First-principles data

Compound	Symmetry	Case	Theory	Electron affinity [eV]
PbTi2O5(100) slab	Pmmn, orthorhombic	5.6 Å thick layer	HSE06	2.0